Compound; Space group; Method; Calculated direct band gap [eV]
Sr₃Al₂N₄; Pnna; hybrid DFT (HSE06); 3.12